First-principles data

Within r²SCAN, Li₂Co₃ [P4/nmm] is found to have a ρ of 4.65 g/cm3, an energy above the convex hull of competing phases of 85 meV/atom, an atomisation energy per atom of 3.38 eV atom⁻¹ and a total density of states (TDOS) at EF of 0.66 per eV per atom.

Within r²SCAN, TiCo₂As [Fm3̄m] is found to have a ρ of 8.00 g/cm3, an energy above the convex hull of competing phases of 341 meV/atom, an atomisation energy per atom of 4.56 eV atom⁻¹ and a total density of states (TDOS) at EF of 0.36 per eV per atom.